Computed values

Formula	Symmetry	System	Theory	Remark	Result
amorphous HfO2 with 6.7 OH groups/nm²	-	F atom (bonded to C, and to Hf of the surface) of intact adsorbed CH2F2, adsorbed at an areal density of 0.84/nm²	HSE06 ΔSCF on r2SCAN+rVV10 geometries	not checked against measurements; one small patch, and a learned potential made the glass	F 1s core-electron binding energy shift (ΔCEBE) relative to F bound to C in an isolated CH2F2 molecule -1.02 eV
amorphous oxide with a metal composition of In:Ga:Zn = 3:2:1	-	O atom (bonded to 4 In at 2.14 to 2.44 Å), pristine, quenched model 4	DFT-r2SCAN	such values missed their lab check; a learned potential made the glass	¹⁷O C_Q 3.33 MHz; quadrupolar asymmetry 0.71
rutile SnO2	P42/mnm	interstitial Cu, charge +2, 1 unpaired electron, no free-carrier scattering, 1e20 defects/cm³, averaged over directions	HSE06 (partly with r2SCAN force constants) + T-matrix and Boltzmann transport	the same calculation in r2SCAN missed its lab check on dopants that give free carriers; the defect's scattering is probably a little low; leaves out scattering by the defect's spin or reorientation	loss of lattice thermal conductivity (LTC) at 300 K 38 %; defect-induced thermal resistivity at 300 K 13 m K/kW
fully oxygen-covered TiN(111), with the O adatoms extending the N sublattice and a third of them carrying H	-	F atom (in CHF2; bonded to C; accepting an H bond from O; one of 2 alike) of reacted CF2 (turned into CHF2 (with H from the slab, on O)), adsorbed at an areal density of 1.08/nm²	r2SCAN on r2SCAN+rVV10 geometries	an idealized termination; other products may be lower; the hole is probably overscreened in this small cell	net Bader charge of the core-ionized fluorine atom, core-hole charge included 0.04 e; Bader electrons gained by the adsorbate upon core-hole creation (overestimates the charge transfer) 0.36
RuF5 adsorbed on F-precovered Ru(0001) with 11.8 F atoms per nm²	-	lateral cell area: 1.02 nm²	rev-vdW-DF2	this method missed its lab check on clean surfaces; an adsorbed state may be short-lived	adsorption energy E_ads (negative = bound) -0.32 eV; E_ads − E_ads(clean surface), positive if weaker 4.11 eV
amorphous oxide with a metal composition of In:Ga:Zn = 5:1:6	-	O atom (of a hydroxyl; neighbours In at 2.14 Å (which has 5 O), In at 2.18 Å (6 O), In at 2.59 Å (6 O); H at 1.003 Å; 1.0 Å from the defect) at interstitial H (charge -1; as a hydroxyl; nearest metals In at 2.6 Å, In at 2.6 Å, In at 2.6 Å, Ga at 2.7 Å and Zn at 2.9 Å)	LAK ΔSCF on r2SCAN geometries	a learned potential made the glass; it may ionize in a larger cell; metals trap two of the electrons, and in HSE06 such forms are almost never as stable as charge +1; includes a lasting rearrangement of the glass; without the cell's charged background, about 0.2 eV higher per unit of positive charge	oxygen 1s core-level binding energy minus its mean value in the film without defects 1.34 eV
clean InP(110) surface	-	surface In atom (bonded to 3 P, and to N of the adsorbate; 0.4 Å below the adsorbate-free surface's top heavy atom) beside intact adsorbed pyridine, adsorbed at an areal density of 0.68/nm²	PBEsol ΔSCF on r2SCAN+rVV10 geometries	its lab check passed, but had no case like this; its calibration, in a metal, may not carry over	In 3d5/2 BE (vs. E_vac of the adsorbate-free surface, one-point calibration to experiment) 449.14 eV
ZrN	Fm-3m	free-standing 0.45 nm diameter [100] nanowire, 6 atoms per repeat, as Zr3N3, 300 K, current along the wire	DFT-r2SCAN	not checked against measurements; magnetic here, unlike the bulk, perhaps spuriously; another spin state competes	ballistic conductance at E − EF = -0.2 eV 1.00 G₀; ballistic conductance at E − EF = -0.1 eV 1.09 G₀; ballistic conductance at E − EF = +0.1 eV 1.50 G₀; ballistic conductance at E − EF = +0.2 eV 1.49 G₀
H-terminated Si0.5Ge0.5(100)-(2×1), one H per dimer atom, with added O at 1.6 nm⁻²	-	recoil ejection of SiH from the surface, E_recoil = 11.69 eV applied to SiH as a whole, directed along the outward surface normal, 2 Si-Ge and 1 Si-O surface bonds, Si 1.36 Å below the topmost atom, 1.22 nm² cell, 0 K, single trajectory	r2SCAN molecular dynamics	-	ΔE_pot at 73.93 fs 8.16 eV; ΔE_pot at 94.84 fs 8.40 eV
borophosphosilicate glass with three B and two P to 14 Si (modelled as Si28B6P4O75)	-	reaction Si-O + H2S → Si-SH + H-O of one molecule with one Si-O bond, at one 1.62 Å bond picked as typical, with the attacked Si bonded to 4 O, and the leaving O to 2 Si at an angle of 136° to the bond	transition-state theory on r2SCAN+rVV10	not checked against measurements; the glass is a bond-switching model; no tunnelling or back reaction	log₁₀ A (pre-exponential factor A in s⁻¹, with zero-point correction, 900 °C) 12.6
VN/Al0.86Sc0.14N/VN stack in short circuit ((0001)-oriented wurtzite film, N-terminated (111) electrodes)	-	idealized single-domain stack with sharp interfaces, film of 8 cation planes with minority cations ordered in zigzag chains, its in-plane lattice imposed on VN (NaCl prototype)	PBEsol on r2SCAN+rVV10 geometries	the same calculation in r2SCAN+rVV10 missed its lab check; an electrode reconstructed; includes any change in the interface's bonding	change in electron Schottky barrier height on polarization reversal (P away from minus toward the electrode) -0.14 eV
monoclinic InGaZnO4	P2/m	complex of Mg substituting for Zn and a Zn-on-Ga antisite, cation-ordered structure, total magnetic moment 1 μB for q = 0 and 0 μB for q = -1	HISS	such values missed their lab check	vertical photoluminescence energy for electron capture at charge 0 1.58 eV; vertical electron photoionization energy of the defect in charge state -1 3.97 eV; photon energy of vertical emission on hole capture at charge -1, if radiative 0.08 eV; Franck-Condon photoionization energy for hole release from charge 0 2.46 eV